Computed values

Calculations on Rh(211) with adsorbed BOC(CH3)(CHC(CH3)(O)) with rev-vdW-DF2 yield a shortest adsorbate-to-substrate B–Rh bond distance of 2.18 Å, a shortest adsorbate-to-substrate C–Rh bond distance of 2.12 Å, a shortest adsorbate-to-substrate O–Rh bond distance of 2.13 Å, an internal B-O bond length of the adsorbate of 1.38 Å, a longest O-C bond length in the adsorbate of 1.43 Å and a r_max(C–C), adsorbate-internal bonds of 1.51 Å.